First-principles data

Compound; Symmetry; Functional; E_f [eV atom⁻¹]
hexagonal barium nickel gold arsenide Ba2NiAuAs2; P-6m2; r²SCAN+rVV10; -0.91